{"formula": "VHfZrNbO8", "sg": "I-4", "xc": "MACE-MPA-0 (machine-learned potential)", "remark": "doubtful: the cell and its end members may not have kept one structure", "E_mix (ref. VHf2NbO8 and VZr2NbO8, both I-4) [meV/atom]": 1.793}